Computed values

SrZrO2 [R3m], (11-20) surface, 7.3 Å film; hybrid DFT (HSE06) (remark: doubtful); computed band gap 0.34 eV
GeP, Se substituting for P (site 1 of 3) in a sheet, 1 in 18; MACE-MPA-0+D3(BJ) (machine-learned potential); substitution energy -0.48 eV